With transition-state theory on HSE06-D3(BJ)//r2SCAN+rVV10, we obtain for Mo(CO)6 adsorbed on a full inhibitor layer of 2,2,6,6-tetramethyl-3,5-heptanedione (enol) (bound by Hthd + OH* → C11H19O2* + H2O; 1.4 per nm²) on amorphous SiO2 with 4.1 OH per nm² (1.45 nm² cell, gas at 10 Pa) (remark: not checked against measurements; one patch of a glass that a learned potential made; the reference layer relaxed to a lower form; the slab has a lower form; with estimated vibrations) a log10 of the equilibrium fractional coverage of the molecular (non-dissociated) precursor state at 250 °C, ignoring its reactions of -7.6.